## bare Ru(0001), surface Ru atom (bonded to 9 Ru, and to C of the adsorbate; 0.1 Å above the adsorbate-free surface's top heavy atom; one of 2 alike) beside intact adsorbed benzotriazole, coverage 0.99 per nm²
r2SCAN+rVV10 results
shortest bond length Ru-Ru: 2.61 Å
longest bond length Ru-Ru: 2.80 Å
bond length Ru-C (to the adsorbate): 2.23 Å